orthorhombic CaZrO3, (010) plane strained biaxially by +0.8%; SevenNet-l3i5+D3(BJ) (machine-learned potential); E_strain: 1.723 meV per atom; direction-averaged in-plane stress σ_ip (positive for tension): 2.634 GPa
Ca2CrO4 (space group #139), sheared by +4.5% between the [110] and [001] axes; SevenNet-l3i5 (machine-learned potential); E_strain: 4.693 meV per atom; shearing stress: 2.764 GPa
Ti4SnS10 (space group #12), (001) plane strained biaxially by +3.6%; PET-MAD-S 1.6+D3(BJ) (machine-learned potential); E_strain: 13.85 meV per atom; direction-averaged in-plane stress σ_ip (positive for tension): 2.798 GPa
Cu3SbS4 (space group #215), (110) plane strained biaxially by -2%; SevenNet-l3i5 (machine-learned potential); E_strain: 2.638 meV per atom; direction-averaged in-plane stress σ_ip (positive for tension): -1.017 GPa
Nb3Al2Mo4 (space group #164), -4.5% [1-100] uniaxial strain; PET-MAD-S 1.6 (machine-learned potential); E_strain: 23.50 meV per atom; tension-positive uniaxial stress: -10.39 GPa
Ba4Hf3O10 (space group #139), -3% [001] uniaxial strain; DFT (r2SCAN) (remark: doubtful: two programs disagree under PBEsol); E_strain: 11.19 meV per atom
Ti4GaSn (space group #187), (0001) plane strained biaxially by +1%; PET-MAD-S 1.6 (machine-learned potential); E_strain: 3.020 meV per atom; direction-averaged in-plane stress σ_ip (positive for tension): 2.724 GPa
Li2HgSnS2Te2 (space group #5), sheared by +1.8% between the [010] and [001] axes; PET-MAD-S 1.6 (machine-learned potential); E_strain: 0.525 meV per atom; shearing stress: 0.342 GPa
BaCd2P2 (space group #164), (11-20) plane strained biaxially by +3%; DFT (r2SCAN); E_strain: 15.80 meV per atom; direction-averaged in-plane stress σ_ip (positive for tension): 3.191 GPa
CaAg2Si2 (space group I4/mmm), -2.4% biaxial strain in the (100) plane; SevenNet-0 (machine-learned potential); E_strain: 8.450 meV per atom; direction-averaged in-plane stress σ_ip (positive for tension): -2.984 GPa
In2O3 (space group Cmc21), -3% biaxial strain in the (001) plane; DFT-PBEsol; E_strain: 10.36 meV per atom; direction-averaged in-plane stress σ_ip (positive for tension): -2.775 GPa
TiPt7 (space group #139), +1% (001) biaxial strain, out-of-plane dimension fixed; PET-OMat-S (machine-learned potential); E_strain: 4.718 meV per atom; direction-averaged in-plane stress σ_ip (positive for tension): 4.746 GPa
V4RhPt (space group #216), (001) plane strained biaxially by +3.6%; DFT (r2SCAN) (remark: doubtful); E_strain: 27.12 meV per atom
ordered Si0.5Sn0.5 (space group #164), uniaxial [11-20] strain of +2%, laterally clamped; hybrid DFT (HSE06); E_strain: 4.192 meV per atom; tension-positive uniaxial stress: 2.482 GPa
Cd2Hg3S5 (space group R3m), +2.4% uniaxial strain along [1-100], other dimensions held; SOGGA; E_strain: 3.663 meV per atom; tension-positive uniaxial stress: 2.124 GPa
CrSn2 (space group #180), (0001) plane strained biaxially by +0.75%; SevenNet-0 (machine-learned potential); E_strain: 0.489 meV per atom; direction-averaged in-plane stress σ_ip (positive for tension): 0.459 GPa
GeI3 (space group #148), +3% (10-10) biaxial strain, out-of-plane dimension fixed; rev-vdW-DF2; E_strain: 3.694 meV per atom; direction-averaged in-plane stress σ_ip (positive for tension): 0.428 GPa
TiCo2Al2 (space group R3m), -1% uniaxial strain along [0001]; EAM (force field) (remark: doubtful: it relaxed to a cell whose proportions differ from the given one's by over 8%); E_strain: 0.704 meV per atom; tension-positive uniaxial stress: -1.529 GPa
Na2PtC6N6 (space group P-31m), +1% biaxial strain in the (0001) plane; PET-OMAD-S (machine-learned potential); E_strain: 0.205 meV per atom; direction-averaged in-plane stress σ_ip (positive for tension): 0.198 GPa
MgRhCo2C (space group #123), (001) plane strained biaxially by +1.5%; DFT-PBEsol; E_strain: 7.058 meV per atom; direction-averaged in-plane stress σ_ip (positive for tension): 6.596 GPa
In5GaAs2Sb4 (space group #6), -0.5% [010] uniaxial strain; PET-OMAD-S (machine-learned potential); E_strain: 0.051 meV per atom; tension-positive uniaxial stress: -0.150 GPa
WNi2Si3 (space group #26), (100) plane strained biaxially by +1.5%; PET-OMAD-S (machine-learned potential); E_strain: 3.410 meV per atom; direction-averaged in-plane stress σ_ip (positive for tension): 2.860 GPa
SrSnO3 (space group #74), +1.2% [010] uniaxial strain; PBEsol+D3(BJ); E_strain: 1.268 meV per atom; tension-positive uniaxial stress: 2.521 GPa
Hg3Zn5S6Se2 (space group P3m1), -0.8% biaxial strain in the (0001) plane; DFT-PBEsol; E_strain: 1.087 meV per atom; direction-averaged in-plane stress σ_ip (positive for tension): -0.877 GPa
BaCu2O2 (space group #141), +3% [001] uniaxial strain; rigid-ion Morse (force field) (remark: doubtful: it relaxed to a cell whose proportions differ from the given one's by over 8%); E_strain: 4.762 meV per atom; tension-positive uniaxial stress: 3.072 GPa
tetragonal InTe, (100) plane strained biaxially by -0.8%; DFT-PBEsol; E_strain: 0.757 meV per atom; direction-averaged in-plane stress σ_ip (positive for tension): -0.493 GPa
BaMn2Ge2 (space group #139), (001) plane strained biaxially by +2%; DFT (LDA); E_strain: 4.799 meV per atom; direction-averaged in-plane stress σ_ip (positive for tension): 1.981 GPa
Tl2SnCl6 (space group Fm-3m), -0.75% biaxial strain in the (001) plane; DFT (LDA); E_strain: 0.341 meV per atom; direction-averaged in-plane stress σ_ip (positive for tension): -0.301 GPa
Ru3PtAl4 (space group #166), (0001) plane strained biaxially by +0.75%; DFT-PBEsol; E_strain: 1.906 meV per atom; direction-averaged in-plane stress σ_ip (positive for tension): 3.181 GPa
Ti3TaCo4Al4 (space group #25), (001) plane strained biaxially by -0.5%; PET-OMat-S (machine-learned potential); E_strain: 0.350 meV per atom; direction-averaged in-plane stress σ_ip (positive for tension): -0.790 GPa
YScN2 (space group C2/m), -3% uniaxial strain along [010]; DFT-PBEsol; E_strain: 12.55 meV per atom; tension-positive uniaxial stress: -10.54 GPa
RuBi4Br2 (space group #87), (110) plane strained biaxially by +3%; PET-OMat-S+D3(BJ) (machine-learned potential) (remark: doubtful: the cells may differ in a second way, such as a distortion that only some of them made, so their differences needn't come from the stated change); E_strain: -0.201 meV per atom; direction-averaged in-plane stress σ_ip (positive for tension): 0.241 GPa